aqueous SiH₃-SnH₃ + F⁻ reaction (Si–Sn cleavage, SiGeSn cluster model), 3 further explicit waters, etchant at 1 mol/L, associative path
functional: ωB97M-V/SMD//B3LYP-D4
remark: this method missed its lab check
Gibbs energy barrier at 25 °C (largest rise from the reactants or any minimum reached first): 61.8 kJ/mol
log10 of the Eyring rate per bond in s⁻¹ (25 °C, 1 mol/L of etchant): 2.0
log10 of the second-order Eyring rate constant per bond in L mol⁻¹ s⁻¹ (25 °C, dilute limit): 2.0

neutral Ge–Si bond hydrolysis in Ge(SiH₃)F₂–SiH₃ (SiGe cluster model) in water, 3 further explicit waters, in pure water, direct path with no adduct
functional: r2SCAN-D4/SMD//B3LYP-D4
remark: this method missed its lab check; ωB97M-V's barriers for Ge and SiGe are far above those from measured etch rates
Gibbs energy barrier at 25 °C (largest rise from the reactants or any minimum reached first): 149.7 kJ/mol
log10 of the Eyring rate per bond in s⁻¹ (25 °C, in pure water): -13.4

water-induced Si–H scission in the Si model cluster SiH₂(SiH₃)-H under aqueous conditions, 3 further explicit waters, in pure water, an alternative to the lowest path found, associative path
functional: LC-ωPBE-D3(BJ)/SMD//B3LYP-D4
remark: this method missed its lab check
Gibbs energy barrier at 25 °C (largest rise from the reactants or any minimum reached first): 135.4 kJ/mol

Si–N bond cleavage by aqueous H₂PO₄⁻ in the silicon nitride cluster model Si(NHSiH₃)₂(OH)-NHSiH₃, 3 further explicit waters, etchant at 1 mol/L, a second alternative to the lowest path found, associative path
functional: LC-ωPBE-D3(BJ)/SMD//B3LYP-D4
remark: this method missed its lab check; ωB97M-V's Si-N barriers are far below those from measured etch rates
Gibbs energy barrier at 25 °C (largest rise from the reactants or any minimum reached first): 65.4 kJ/mol

HF/HCl-induced Ge–Si scission in Ge(SiH₃)(OH)₂-SiH₃ (a cluster mimicking SiGe) in aqueous medium, 3 further explicit waters, etchant at 1 mol/L, its parts already together, an alternative to the lowest path found, direct path with no adduct
functional: PBE0-D3(BJ)/SMD//B3LYP-D4
remark: this method missed its lab check; ωB97M-V's barriers for Ge and SiGe are far above those from measured etch rates
Gibbs energy barrier at 25 °C (largest rise from the reactants or any minimum reached first): 150.0 kJ/mol

aqueous cleavage of the Si-O bond of Si(OSi(OH)3)2(OH)-OSi(OH)3 (a cluster model of SiO2) by HF, 3 further explicit waters, etchant at 1 mol/L, associative path
functional: ωB97M-V/SMD//B3LYP-D4
remark: this method missed its lab check
Gibbs energy barrier at 25 °C (largest rise from the reactants or any minimum reached first): 61.1 kJ/mol
log10 of the Eyring rate per bond in s⁻¹ (25 °C, 1 mol/L of etchant): 2.1
log10 of the second-order Eyring rate constant per bond in L mol⁻¹ s⁻¹ (25 °C, dilute limit): 2.1

the aqueous cleavage of the Si-Si bond of Si(OH)3-SiH3 (a cluster model of silicon) by HCl, 3 further explicit waters, etchant at 1 mol/L, its parts already together, an alternative to the lowest path found, associative path
functional: DLPNO-CCSD(T)/CBS//B3LYP-D4 plus ωB97M-V/SMD solvation
remark: this method missed its lab check
Gibbs energy barrier at 25 °C (largest rise from the reactants or any minimum reached first): 132.5 kJ/mol

the aqueous cleavage of the Si-Si bond of Si(OH)3-SiH2CH3 (a cluster model of carbon-doped silicon) by OH⁻, 3 further explicit waters, etchant at 1 mol/L, an alternative to the lowest path found, associative path
functional: r2SCAN-D4/SMD//B3LYP-D4
remark: this method missed its lab check
Gibbs energy barrier at 25 °C (largest rise from the reactants or any minimum reached first): 58.6 kJ/mol

aqueous SiH(SiH₃)₂-H + HF₂⁻ reaction (Si-H cleavage, Si cluster model), 6 further explicit waters, etchant at 1 mol/L, associative path
functional: PBE0-D3(BJ)/SMD//B3LYP-D4
remark: this method missed its lab check
Gibbs energy barrier at 25 °C (largest rise from the reactants or any minimum reached first): 83.0 kJ/mol
log10 of the Eyring rate per bond in s⁻¹ (25 °C, 1 mol/L of etchant): -1.7

aqueous Si(OSiH₃)₂(OH)-OH + HF + H₃O⁺ reaction (Si–O cleavage, SiO₂ cluster model), 3 further explicit waters, etchant at 1 mol/L, its parts already together, associative path
functional: DLPNO-CCSD(T)/CBS//B3LYP-D4 plus ωB97M-V/SMD solvation
remark: this method missed its lab check
Gibbs energy barrier at 25 °C (largest rise from the reactants or any minimum reached first): 73.8 kJ/mol
log10 of the Eyring rate per bond in s⁻¹ (25 °C, 1 mol/L of preassociated etchant): -0.1

the aqueous cleavage of the Ga-P bond of Ga(OH)2(H2O)-PH2 (a cluster model of GaP) by HF, 1 further explicit water, etchant at 1 mol/L, a path on which the metal first binds the new group
functional: ωB97M-V/C-PCM//B3LYP-D4
remark: this method missed its lab check; the metal has fewer neighbors than in many solids, so may react far more easily than its film; the metal may hold too few waters; ωB97M-V's barriers on metals are below measured ones
Gibbs energy barrier at 25 °C (largest rise from the reactants or any minimum reached first): 72.5 kJ/mol
log10 of the Eyring rate per bond in s⁻¹ (25 °C, 1 mol/L of etchant): 0.1

Si-Si scission by OH⁻(aq) (Si model cluster: Si(OH)F₂-SiH₃), 3 further explicit waters, etchant at 1 mol/L, associative path
functional: ωB97M-V/SMD//B3LYP-D4
remark: this method missed its lab check
Gibbs energy barrier at 25 °C (largest rise from the reactants or any minimum reached first): 50.5 kJ/mol
log10 of the Eyring rate per bond in s⁻¹ (25 °C, 1 mol/L of etchant): 3.9
log10 of the second-order Eyring rate constant per bond in L mol⁻¹ s⁻¹ (25 °C, dilute limit): 9.5